SnV2S5Te (P3m1), +1.5% biaxial strain in the (0001) plane, other dimensions held | HSE06+D3(BJ) | density of states within about 0.2 eV of the Fermi level 0.063 states/eV per atom | spin polarisation near the Fermi level 82.54 % | largest spin moment on one atom 1.405 μB
Pd4Cu5 (I4/mmm) | GGA-PBEsol | density of states within about 0.2 eV of the Fermi level 0.559 states/eV per atom
BaInP (P63/mmc), on the lattice of BaAgP | r2SCAN meta-GGA | density of states within about 0.2 eV of the Fermi level 0.325 states/eV per atom
K2BaPtO4 (I-4m2, no. 119), +1% biaxial strain parallel to (001) | GGA-PBEsol | density of states within about 0.2 eV of the Fermi level 1.394 states/eV per atom | energy relative to the unstrained cell 1.866 meV/atom | mean in-plane stress, positive in tension 1.768 GPa
Li5RhO4 (C2/m, no. 12) | GGA-PBEsol | density of states within about 0.2 eV of the Fermi level 0.469 states/eV per atom | spin polarisation near the Fermi level -99.83 % | largest spin moment on one atom 1.258 μB
VTiNbS6 (Cm, no. 8) | rev-vdW-DF2 | density of states within about 0.2 eV of the Fermi level 0.558 states/eV per atom | spin polarisation near the Fermi level 0.38 % | largest spin moment on one atom 0.923 μB
LaNiCoSn2 (P4/nmm, no. 129) | vdW-DF | density of states within about 0.2 eV of the Fermi level 0.721 states/eV per atom | spin polarisation near the Fermi level 4.93 % | largest spin moment on one atom 0.686 μB
NbMo2CrN4 (P3m1, no. 156), same cell size and shape as HfMo2CrN4 | DFT-LDA | density of states within about 0.2 eV of the Fermi level 0.591 states/eV per atom
Ti2NbN3 (Immm, no. 71), -3% biaxial strain parallel to (010) | optB88-vdW | density of states within about 0.2 eV of the Fermi level 0.429 states/eV per atom | energy relative to the unstrained cell 44.25 meV/atom | mean in-plane stress, positive in tension -25.16 GPa
La2YBiTe2 (Imm2, no. 44), uniaxial strain ∥ [001]: +2.4%, transverse dimensions constant | HSE06 hybrid DFT | density of states within about 0.2 eV of the Fermi level 0.447 states/eV per atom | energy relative to the unstrained cell 5.515 meV/atom | uniaxial stress, positive in tension 2.153 GPa
V2MoTiN4 (P-6m2, no. 187), same cell size and shape as V2MoCrN4 | DFT-LDA | density of states within about 0.2 eV of the Fermi level 0.538 states/eV per atom
Nb3CoNi2Si3 (P3m1, no. 156), (0001)-plane biaxial strain: +1%, cell clamped out of plane | GGA-PBEsol (remark: doubtful: the average over energy may be far from the value at the Fermi level itself, and can even change the other way) | density of states within about 0.2 eV of the Fermi level 0.519 states/eV per atom
NbRu2Al6 (Fmmm, no. 69) | r2SCAN meta-GGA | density of states within about 0.2 eV of the Fermi level 0.378 states/eV per atom | spin polarisation near the Fermi level -1.62 % | largest spin moment on one atom 1.147 μB
Ti6MnCo (I4/mmm, no. 139), under an applied pressure of 1.5 GPa | GGA-PBEsol | density of states within about 0.2 eV of the Fermi level 1.168 states/eV per atom
ZrNb2SiC4 (P3m1, no. 156) | PBEsol+SOC | density of states within about 0.2 eV of the Fermi level 0.219 states/eV per atom
ordered MnAl0.5Ga0.5 (P4/mmm, no. 123) | GGA-PBEsol | density of states within about 0.2 eV of the Fermi level 0.527 states/eV per atom | mean Fermi velocity 4.436 10⁵ m/s | spin polarisation near the Fermi level -32.47 % | largest spin moment on one atom 2.339 μB | magnetocrystalline anisotropy (positive for an easy axis) 0.153 meV/atom | magnetocrystalline anisotropy per volume (positive for an easy axis) 1.927 MJ/m³
Mn2Co4SiGe (P4/mmm) | GGA-PBEsol | density of states within about 0.2 eV of the Fermi level 0.306 states/eV per atom | spin polarisation near the Fermi level 97.69 % | largest spin moment on one atom 3.045 μB
MgYNi4 (F-43m), +2% uniaxial strain along [110] | r2SCAN meta-GGA | density of states within about 0.2 eV of the Fermi level 0.766 states/eV per atom | energy relative to the unstrained cell 2.576 meV/atom | uniaxial stress, positive in tension 3.074 GPa
Pd5SnPb (P4/mmm, no. 123), [001] axis strained uniaxially by +1% | DFT-LDA | density of states within about 0.2 eV of the Fermi level 0.261 states/eV per atom
CuCN2 (R-3m, no. 166), [0001] axis strained uniaxially by -3% | r²SCAN+D3(BJ) | density of states within about 0.2 eV of the Fermi level 0.464 states/eV per atom | mean Fermi velocity 4.069 10⁵ m/s
CdZn2STe2 (C222, no. 21), -1% biaxial strain parallel to (001) | GGA-PBEsol | density of states within about 0.2 eV of the Fermi level 0.018 states/eV per atom | energy relative to the unstrained cell 1.242 meV/atom | mean in-plane stress, positive in tension -0.842 GPa
ScAlGe (Cmcm) | HSE06 hybrid DFT | density of states within about 0.2 eV of the Fermi level 0.250 states/eV per atom
PtCo3Ga4 (R3), on the lattice of PtPd3Ga4 | r2SCAN meta-GGA | density of states within about 0.2 eV of the Fermi level 0.531 states/eV per atom | spin polarisation near the Fermi level -66.33 % | largest spin moment on one atom 1.424 μB
Sr2Zn3Al5 (P-4m2, no. 115), +1.5% biaxial strain parallel to (110) | HSE06 hybrid DFT (remark: doubtful) | density of states within about 0.2 eV of the Fermi level 0.307 states/eV per atom
CuNb (Pm-3m, no. 221) | WC | density of states within about 0.2 eV of the Fermi level 0.662 states/eV per atom | mean Fermi velocity 4.133 10⁵ m/s
Ti6CuTe2 (P-62m) | r²SCAN+SOC | density of states within about 0.2 eV of the Fermi level 0.586 states/eV per atom
PtAu (R-3m, no. 166) | HSE06 hybrid DFT | density of states within about 0.2 eV of the Fermi level 0.334 states/eV per atom | mean Fermi velocity 10.76 10⁵ m/s
MoCo4Al5 (P4/mmm, no. 123), -2.4% biaxial strain parallel to (001) | optPBE-vdW | density of states within about 0.2 eV of the Fermi level 0.521 states/eV per atom | mean in-plane stress, positive in tension -3.167 GPa
NbCo4Al3 (I4/mmm, no. 139), -1% biaxial strain parallel to (001) | GGA-PBEsol | density of states within about 0.2 eV of the Fermi level 0.445 states/eV per atom | spin polarisation near the Fermi level 31.86 % | largest spin moment on one atom 0.550 μB | energy relative to the unstrained cell 2.554 meV/atom | mean in-plane stress, positive in tension -2.910 GPa
VSi2 (I4/mmm, no. 139) | DFT-LDA | density of states within about 0.2 eV of the Fermi level 0.397 states/eV per atom | mean Fermi velocity 5.072 10⁵ m/s | energy relative to the P6422 structure 72.73 meV/atom
WHfTe4 (Cm, no. 8) | r²SCAN+SOC | density of states within about 0.2 eV of the Fermi level 0.613 states/eV per atom
Hf2SiPTe2 (P-4m2) | LAK | density of states within about 0.2 eV of the Fermi level 0.189 states/eV per atom